DFT results

When Bi1 K1 O2 (C2/c) (+3% biaxial strain in the (010) plane, other dimensions held) is calculated with DFT-LDA (remark: doubtful: it relaxed to a cell whose proportions differ from the given one's by over 8%), the energy relative to the unstrained cell is 13.42 meV/atom and the mean in-plane stress, positive in tension is 3.865 GPa. When LuSc3S4F4 (I4mm) (+2.25% biaxial strain in the (110) plane, other dimensions held) is calculated with DFT (PBEsol), the energy relative to the unstrained cell is 11.57 meV/atom and the mean in-plane stress, positive in tension is 5.571 GPa. When Cd1 Pb3 Te4 (Pmmm) (+1% biaxial strain in the (001) plane) is calculated with GFN1-xTB (tight binding), the energy relative to the unstrained cell is 2.902 meV/atom and the mean in-plane stress, positive in tension is 1.510 GPa. When HfS2 (R-3m) (+1% uniaxial strain along [0001]) is calculated with r2SCAN+D3(BJ), the energy relative to the unstrained cell is 0.144 meV/atom and the uniaxial stress, positive in tension is 0.315 GPa. When Cu2 Ga3 La1 (P6/mmm) (+1.6% biaxial strain in the (10-10) plane) is calculated with PET-OMat-S (machine-learned potential), the energy relative to the unstrained cell is 4.307 meV/atom and the mean in-plane stress, positive in tension is 2.388 GPa. We ran PET-MAD-S 1.6 (machine-learned potential) on Cd3 Mg1 Se1 Te3 (P3m1) (+0.75% uniaxial strain along [11-20]) and found that its energy relative to the unstrained cell is 0.175 meV/atom and its uniaxial stress, positive in tension is 0.239 GPa. When Mg1 O2 Zn1 (P4/mmm) (+1% uniaxial strain along [110]) is calculated with DFT-LDA, the energy relative to the unstrained cell is 0.565 meV/atom and the uniaxial stress, positive in tension is 2.127 GPa. When AgSn2Te3 (Immm) (+1% uniaxial strain along [010]) is calculated with PET-MAD-S 1.6 (machine-learned potential), the energy relative to the unstrained cell is 0.758 meV/atom and the uniaxial stress, positive in tension is 0.770 GPa. When As1 F4 K1 (C2) (-0.75% biaxial strain in the (001) plane) is calculated with DFT (r2SCAN), the energy relative to the unstrained cell is 0.187 meV/atom and the mean in-plane stress, positive in tension is -0.239 GPa. When C5 Ge1 Si5 Sn1 (P3m1) (+0.8% biaxial strain in the (0001) plane) is calculated with PET-MAD-S 1.6 (machine-learned potential), the energy relative to the unstrained cell is 1.726 meV/atom and the mean in-plane stress, positive in tension is 2.724 GPa. When Ag1 Al1 Se2 (P-4m2) (+2.4% biaxial strain in the (001) plane, other dimensions held) is calculated with DFT-LDA, the energy relative to the unstrained cell is 11.30 meV/atom and the mean in-plane stress, positive in tension is 3.000 GPa. When Ca5 O6 Sr1 (C2/m) (-1% biaxial strain in the (001) plane) is calculated with SevenNet-0 (machine-learned potential), the energy relative to the unstrained cell is 1.920 meV/atom and the mean in-plane stress, positive in tension is -2.110 GPa. When Ce1 Fe1 Ge3 (I4mm) (-1% uniaxial strain along [001]) is calculated with DFT (PBEsol), the energy relative to the unstrained cell is 0.823 meV/atom and the uniaxial stress, positive in tension is -1.350 GPa. We ran DFT (r2SCAN) on Be2 Hg2 S1 Te3 (Pmm2) (-2% biaxial strain in the (001) plane) and found that its energy relative to the unstrained cell is 4.780 meV/atom and its mean in-plane stress, positive in tension is -1.497 GPa. When Al1 Ga2 Ni2 (P-3m1) (+1% biaxial strain in the (0001) plane, other dimensions held) is calculated with PET-OMAD-S (machine-learned potential), the energy relative to the unstrained cell is 2.525 meV/atom and the mean in-plane stress, positive in tension is 2.929 GPa. We ran MACE-MPA-0+D3(BJ) (machine-learned potential) on Ca1 Cl8 Sr1 Zn2 (I-4) (+1.8% shear strain between [001] and [110]) and found that its energy relative to the unstrained cell is 0.264 meV/atom and its shear stress is 0.192 GPa.